Calculated properties

[r²SCAN] monoclinic Sr2PtSn3 (#8): reflectance (450 nm) = 52 %, reflectance (550 nm) = 55 %, reflectance (633 nm) = 53 %, reflectance (650 nm) = 52 %
[HSE06] FrLiCdS2 (I-4m2): calculated band gap = 3.0 eV
[r²SCAN] Fe2Co3Al (Cmmm): reflectance (450 nm) = 53 %, reflectance (550 nm) = 55 %, reflectance (633 nm) = 55 %, reflectance (650 nm) = 56 %
[r²SCAN] tetragonal AlVO4 (aluminium vanadate) (#82): electrons per atom (filled shells, Al 3p) = 0.6, band centre from the valence band top (filled shells, Al 3p) = -3.05 eV, electrons per atom (filled shells, V 3d) = 2.9, band centre from the valence band top (filled shells, V 3d) = -3.20 eV, electrons per atom (filled shells, O 2p) = 4.9, band centre from the valence band top (filled shells, O 2p) = -2.07 eV
[r²SCAN] rhombohedral BaAu6Zn12 (#166): interband ε2 (3 eV) = 11, interband ε2 (5 eV) = 3.9
[r²SCAN] monoclinic BaO2 (barium peroxide) (#15): bulk over shear modulus = 1.90, longitudinal sound speed = 4.50 km/s, transverse sound speed = 2.50 km/s, mean sound speed = 2.79 km/s, Debye temperature = 325 K, minimum lattice thermal conductivity = 0.81 W/(m K)
[HSE06] PbCoHBP2O9 (P-1): sizes of the largest moments within atomic spheres (Co) = 2.64 μB
[r2SCAN+rVV10] tetragonal UP2S6 (#84): mean Bader basin volume (U) = 19.1 Å³, mean Bader basin volume (P) = 10.7 Å³, mean Bader basin volume (S) = 30.1 Å³
[r²SCAN] tetragonal ScRuPdAl (#99): resistivity times mean free path along worst axis = 28.2 ×10⁻¹⁶ Ω m²
[r²SCAN] monoclinic Ca5Pt2 (#15): states at the Fermi level per eV per atom of its element (Ca 3d) = 0.40, states at the Fermi level per eV per atom of its element (Pt 5d) = 0.088
[r²SCAN] monoclinic Ca2Pt2Sb (#15): permittivity at 633 nm (ε1) = 4.5, permittivity at 633 nm (ε2) = 15
[r²SCAN] trigonal Zr4In2CN (#164): colour CIELAB (L*) = 78, colour CIELAB (a*) = -3, colour CIELAB (b*) = 3, colour CIELAB (C*) = 4
[r²SCAN] orthorhombic VCr3 (#71): field gradient Vzz (V) = -0.54 ×10²¹ V/m², field gradient's asymmetry (V) = 0.35, quadrupole coupling size (V) = 0.685 MHz, highest NQR line (V) = 0.145 MHz
[r²SCAN] hexagonal Ca2Cu3Al (#194): calculated band gap = 0.0 eV
[r2SCAN shifted to the HSE06 gap] monoclinic Rb2LaPrO4 (#10): refractive index at long wavelengths = 1.85, electronic permittivity = 3.43, refractive index at 589 nm = 1.89, birefringence at long wavelengths = 0.084, birefringence at 589 nm = 0.092, Abbe number = 35
[r²SCAN] tetragonal HfPd5P (#123): interband ε2 (3 eV) = 16, interband ε2 (5 eV) = 9.9
[r²SCAN] NbV2Rh (Ama2): formation energy = -0.3 eV per atom
[r²SCAN] rhombohedral SrLa3Pd8 (#160): wavelength (dip in reflectance) = 510 nm, reflectance (dip in reflectance) = 48 %
[r2SCAN+rVV10] C14H34N12O12S4 (P-1): electrons per atom (filled shells, C 2p) = 2.6, band centre from the valence band top (filled shells, C 2p) = -5.04 eV, electrons per atom (filled shells, H 1s) = 0.5, band centre from the valence band top (filled shells, H 1s) = -6.88 eV, electrons per atom (filled shells, O 2p) = 4.9, band centre from the valence band top (filled shells, O 2p) = -3.05 eV
[r²SCAN] Tl2Zn2Si8O19 (C2): electrons per atom (filled shells, Tl 6s) = 1.9, band centre from the valence band top (filled shells, Tl 6s) = -2.31 eV, electrons per atom (filled shells, Tl 6p) = 0.5, band centre from the valence band top (filled shells, Tl 6p) = -2.84 eV, electrons per atom (filled shells, Zn 3d) = 9.9, band centre from the valence band top (filled shells, Zn 3d) = -3.95 eV
[HSE06] monoclinic Li4RhHfO6 (#5): sizes of the largest moments within atomic spheres (Rh) = 0.59 μB
[r²SCAN] monoclinic Ca2Ir2Zn3In (#8): mean Bader basin volume (Ca) = 14.0 Å³, mean Bader basin volume (Ir) = 26.9 Å³, mean Bader basin volume (Zn) = 17.8 Å³, mean Bader basin volume (In) = 23.4 Å³
[r2SCAN+rVV10] cubic Fr2RbScI6 (#225): volume = 49 Å³ per atom
[r2SCAN+rVV10] C8H16N4S2 (P-1): mean Bader charge (C) = 0.31 e, mean Bader charge (H) = 0.14 e, mean Bader charge (N) = -1.19 e, mean Bader charge (S) = 0.00 e
[r²SCAN] tetragonal Fe5Ga2Al (#139): log moment slope with log volume = 0.76, hydrostatic bulk modulus = 132 GPa
[r²SCAN] tetragonal NiAuAl4 (#123): interband ε2 (3 eV) = 17, interband ε2 (5 eV) = 5.3
[r²SCAN] tetragonal Au14ZnIn (#123): interband ε2 (0.5 eV) = 72, interband ε2 (0.75 eV) = 28, interband ε2 (1 eV) = 12, interband ε2 (1.25 eV) = 6.5, interband ε2 (1.5 eV) = 4.2, interband ε2 (2 eV) = 2.5
[r2SCAN+U] orthorhombic TbNi(SO4)(OH)3 (#19): formation energy = -1.9 eV per atom
[r²SCAN] monoclinic NaInGe2O6 (#15): elastic constant (C46) = 6.2 GPa
[r2SCAN+rVV10] monoclinic Y4PtTe2Se (#10): states at the Fermi level = 0.50 per eV per atom
[r²SCAN] orthorhombic La2Ir5B4 (#69): volume = 14 Å³ per atom
[r²SCAN] tetragonal Rh3PdAl4 (#123): volume = 13 Å³ per atom